DFT results

When SnGe2O6 in C2 (-2.4% biaxial strain in the (001) plane) is calculated with HSE06@PBE, the calculated band gap is 4.46 eV.

When Al2NP in P-4m2 is calculated with DFT (LDA) (remark: without LO-TO splitting), the top optical phonon is 621 cm⁻¹.

We ran HSEsol on cubic Ag2O (at a pressure of 2 GPa) and found that its calculated band gap is 1.17 eV. In the lab, Ag2O (Pn-3m) at ambient pressure shows a band gap of 1.4 eV.

We ran optB88-vdW on Ta5Al2C3 in R-3m (remark: doubtful: it includes the strain energy of another functional's geometry) and found that its energy of formation is -0.66 eV per atom.

When MgZnO2 in R3m (biaxially strained by +1% in the (0001) plane) is calculated with rigid-ion Morse (force field), the volume is 12.0 Å³ per atom.

We ran DFT-PBE on WMoN2 in P6_3/mmc (biaxially strained by -1.6% in the (0001) plane) and found that its density of states within about 0.2 eV of the Fermi level is 0.354 states/eV per atom, its energy relative to the unstrained cell is 13.08 meV/atom and its mean in-plane stress, positive in tension is -12.71 GPa.

We ran PET-OMAD-S (machine-learned potential) on TaWC in P3m1 and found that its lowest optical phonon at the zone centre (negative if imaginary) is 114.7 cm⁻¹.

We ran BLYP on SnSi5 in Imm2 (at a pressure of 1.5 GPa) and found that its volume is 23.6 Å³ per atom.

We ran rev-vdW-DF2 on Ge2BiGaTe5 in P3m1 and found that its density is 6.732 g/cm³, its mean distance to the nearest neighbour is 2.943 Å, its lattice constant a is 4.230 Å, its lattice constant c is 16.90 Å and its mean distance from the Bi site to its 6 nearest neighbours is 3.162 Å.

When MgBi2TiS6 in R3 is calculated with DFT-PBEsol, the lattice constant a is 6.686 Å, the lattice constant c is 17.15 Å, the density is 5.121 g/cm³ and the mean distance to the nearest neighbour is 2.501 Å.

We ran rev-vdW-DF2 on Pb4S2SeTe in Pmm2 (at a pressure of 4 GPa) and found that its longest distance from Te to its first shell of neighbours is 3.041 Å and its change in volume is -8.628 %.

We ran DFT-PBEsol on Ru4GeSi3 in R3 (biaxially strained by +3.6% in the (11-20) plane) and found that its lowest optical phonon at the zone centre (negative if imaginary) is 136.1 cm⁻¹.

When MnCoS2 in R-3m is calculated with TPSS, the density of states within about 0.2 eV of the Fermi level is 0.561 states/eV per atom, the mean Fermi velocity is 4.220 10⁵ m/s, the spin polarisation near the Fermi level is -4.58 % and the largest spin moment on one atom is 3.936 μB.

When TiNbC in P3m1 (biaxially strained by -1% in the (0001) plane) is calculated with DFT-PBE, the volume is 13.4 Å³ per atom.

When WCrO6 in P4/mmm (biaxially strained by -2% in the (001) plane) is calculated with WC (remark: doubtful), the largest spin moment on one atom is 0.134 μB.

When Pb7GeO8 in Cm is calculated with DFT-r2SCAN (remark: doubtful: it includes the strain energy of another functional's geometry), the energy of formation is -1.21 eV per atom.

When SnGe2N4 in Imma (+1% biaxial strain in the (001) plane) is calculated with HSE06@PBE, the calculated smallest direct gap is 1.687 eV.

When Bi3SbTe6 in Pm (biaxially strained by +1.5% in the (001) plane) is calculated with PBE+D3(BJ), the energy relative to the unstrained cell is 2.852 meV/atom and the mean in-plane stress, positive in tension is 0.911 GPa.

We ran DFT-PBEsol on Ti2Nb2VN5 in I4mm (biaxially strained by -2% in the (100) plane) (remark: doubtful) and found that its energy relative to the unstrained cell is 13.49 meV/atom.

We ran DFT-PBEsol on Ti2Ni2GeSi3 in Pm (+3% biaxial strain in the (001) plane) and found that its density of states within about 0.2 eV of the Fermi level is 0.658 states/eV per atom.

We ran DFT-PBE on Cr11MnP6 in Imm2 and found that its energy of formation is -0.41 eV per atom.

We ran DFT-PBE on CaY2Ge2 in P4/mbm and found that its density of states within about 0.2 eV of the Fermi level is 0.397 states/eV per atom.

When PbSnO3 in R32 is calculated with DFT-PBE, the hole mass (harmonic mean over directions) is 1.033 m_e.

We ran DFT-PBE on corundum-type V2O3 in R-3c (spins ferromagnetic) and found that its net moment is 0.45 μB per atom.